Compound & Symmetry & Method & Formation energy [eV per atom] \\
\hline
NiCo$_2$Mo & I-4m2, tetragonal & r2SCAN & 0.1 \\